PET-MAD-S 1.6 (machine-learned potential) predicts that the (11-20) facet of rhombohedral Rb4BeP2 (R-3m) (5.7 Å slab) has a surface formation energy of 0.23 J/m².
DFT (LDA) gives the (010) facet of orthorhombic Y6Rh5Cu (Cmmm) (7.2 Å slab) (remark: doubtful: it includes the strain energy of another functional's geometry) a surface formation energy of 1.65 J/m².
PET-OMat-S (machine-learned potential) predicts that the (100) surface of BaMnCoP2 (I-4m2) (7.6 Å film) has a surface formation energy of 1.11 J/m².
r2SCAN+D3(BJ) gives the (110) surface of AuO (P21/c) (14.0 Å film) a surface formation energy of 1.37 J/m².
BLYP gives the (10-10) surface of La6RhSn2 (P-62m) (7.3 Å film) (remark: doubtful: it includes the strain energy of another functional's geometry) a surface formation energy of 0.66 J/m².
PBEsol+D3(BJ) predicts that the (10-10) surface of CaZnO2 (P3121) (11.0 Å film) (remark: doubtful: it includes the strain energy of another functional's geometry) has a surface formation energy of 1.46 J/m².
DFT (LDA) predicts that the (100) facet of tetragonal Ti6C2N (P4_2/mnm) (5.0 Å slab) (remark: doubtful: it includes the strain energy of another functional's geometry) has a surface formation energy of 3.09 J/m².
DFT-PBEsol predicts that the (10-10) surface of delafossite CuGaO2 (R-3m) (5.1 Å film) has a surface formation energy of 1.32 J/m².
DFT-HSE06 gives the (110) facet of cubic AgSnSb (F-43m) (9.5 Å slab) (remark: doubtful: it includes the strain energy of another functional's geometry) a surface formation energy of 0.50 J/m².
MACE-MPA-0 (machine-learned potential) predicts that the (100) facet of tetragonal YCo2Ge2 (P4/nmm) (4.0 Å slab) has a surface formation energy of 1.29 J/m².
DFT-HSE06 gives the (11-20) surface of HfV3C4 (R-3m) (4.5 Å film) (remark: doubtful: it includes the strain energy of another functional's geometry) a surface formation energy of 3.35 J/m².
DFT-r2SCAN gives the (110) facet of tetragonal RuCoNi (I4mm) (10.8 Å slab) a surface formation energy of 2.39 J/m².
PET-OMAD-S (machine-learned potential) gives the (001) surface of Ca4IrCu (C2/c) (5.3 Å film) a surface formation energy of 0.35 J/m².
SevenNet-l3i5 (machine-learned potential) gives the (11-20) facet of hexagonal Ta4ZnGaC2 (P-6m2) (7.7 Å slab) a surface formation energy of 2.20 J/m².
DFT (LDA) gives the (001) surface of NiCuAl (Cmcm) (7.6 Å film) (remark: doubtful: it includes the strain energy of another functional's geometry) a surface formation energy of 2.24 J/m².
HISS gives the (010) surface of MgCu2SiSe3Te (Cm) (12.2 Å film) (remark: doubtful: it includes the strain energy of another functional's geometry) a surface formation energy of 0.52 J/m².
mBEEF gives the (110) facet of tetragonal Y2ZrAs3 (I4/mmm) (11.2 Å slab) (remark: doubtful: it includes the strain energy of another functional's geometry) a surface formation energy of 0.55 J/m².
PBEsol+D3(BJ) gives the (11-20) surface of GaAl4AsSb4 (R3m) (8.6 Å film) (remark: doubtful: it includes the strain energy of another functional's geometry) a surface formation energy of 0.86 J/m².
AM05 predicts that the (10-10) facet of hexagonal MgCuP (P6_3mc) (10.2 Å slab) (remark: doubtful: it includes the strain energy of another functional's geometry) has a surface formation energy of 1.07 J/m².
MS-PBEl gives the (010) facet of monoclinic IrSnTe4 (C2/m) (8.2 Å slab) (remark: doubtful: it includes the strain energy of another functional's geometry) a surface formation energy of 0.57 J/m².
DFT-HSE06 predicts that the (110) facet of cubic RhAuCuZn (F-43m) (4.3 Å slab) (remark: doubtful: it includes the strain energy of another functional's geometry) has a surface formation energy of 1.35 J/m².
DFT-r2SCAN predicts that the (110) facet of monoclinic Ag8Zn2Ga (C2/m) (7.8 Å slab) has a surface formation energy of 1.05 J/m².
r2SCAN+rVV10 gives the (100) surface of HfRhNiZn (I-4m2) (4.0 Å film) a surface formation energy of 2.27 J/m².
PET-OMat-S (machine-learned potential) predicts that the (110) surface of WRhPt (Imm2) (8.9 Å film) has a surface formation energy of 2.20 J/m².